First-principles data

formula  system  theory  remark  deformation energy of the surface [eV]  deformation energy of the adsorbate [eV]  interaction energy of the deformed adsorbate and surface [eV]  nonlocal dispersion term of the adsorption energy [eV]  zero-point energy change on adsorption [eV]  highest harmonic wavenumber of the adsorbate [cm-1]
adsorbed CF2 on the NH-terminated TiN(111) surface, with NH groups occupying all of the next N positions  molecular adsorption, coverage 1.08 nm⁻²  r2SCAN+rVV10  an idealized termination; at best metastable, as a reacted form is lower in r2SCAN+rVV10  1.35  0.32  -3.10  -0.23  0.11  1190